Calculated properties

* BaNiFeF₇ (No. 9): r²SCAN+U shifted to the HSE06 gap photon energy hν at the 1 per micron onset of direct absorption 3.63 eV, calculated excess of the optical onset over the energy gap 0.03 eV, photon energy hν at the 10 per micron onset of direct absorption 5.79 eV, direct optical absorption coefficient α at λ = 589 nm 0.00 per μm, η_max of an ideal 0.5 μm thick solar cell (direct transitions only) 0.6 %
* Mg₃Zn₄Ga₄ (No. 71): DFT (r2SCAN) calculated band gap 0.00 eV